Computed values

- monoclinic Al(AsF₆)F₂ (C2/m): r2SCAN meta-GGA shear modulus 26 GPa, elastic modulus 65 GPa
- monoclinic Mn₈CuAl₃B₈ (P2/m): r2SCAN meta-GGA calculated electronic band gap 0.00 eV
- orthorhombic ordered GeSe₀.₅S₀.₅ (Pmn2₁): rev-vdW-DF2 net magnetization 0.00 μB per atom
- tetragonal VMo₂O₆ (P4₂/mnm): r²SCAN+U volume 11.0 A^3/atom
- orthorhombic Cu₂RhTiO₆ (Pnn2): r2SCAN meta-GGA calculated electronic band gap 0.09 eV
- rhombohedral Sc₂GaO₄ (R3m): r2SCAN meta-GGA E_form -3.12 eV atom⁻¹
- monoclinic V₂O₅ (Cm): r²SCAN+rVV10 theoretical density 3.41 g cm⁻³, energy above the convex hull of competing phases 51 meV/atom, cohesion energy 5.87 eV atom⁻¹; vs expt.: V2O5 (Pmmn): cohesive energy = 5.56 eV per atom; V2O5 (orthorhombic, Pmmn): density = 3.36 g/cm³
- triclinic Ni₂MoO₅ (P1̄): r²SCAN+U E_form -1.50 eV atom⁻¹
- monoclinic ZnPdGa₂Te₅ (P2₁): r²SCAN+rVV10 theoretical density 5.93 g cm⁻³, energy above the convex hull of competing phases 99 meV/atom, cohesion energy 3.09 eV atom⁻¹
- SrRuO5 (P-1): r2SCAN meta-GGA volume 16.3 A^3/atom
- Cu5GaO3S (P21/c): r²SCAN+rVV10 E_form -0.74 eV atom⁻¹
- ScNb3Fe8 (R3m): r2SCAN meta-GGA net magnetization 1.35 μB per atom
- CuTa2Se4 (P3m1), no spin: r²SCAN+rVV10 volume 20.1 A^3/atom
- monoclinic NiAuO₂(NO₃) (C2): r²SCAN+rVV10 volume 12.3 A^3/atom
- monoclinic Al₂ZrS₅ (C2/c): r²SCAN+rVV10 theoretical density 3.13 g cm⁻³, energy above the convex hull of competing phases 75 meV/atom, cohesion energy 4.99 eV atom⁻¹
- MnFe3Co3Rh (P4/mbm): r2SCAN meta-GGA E_form -0.24 eV atom⁻¹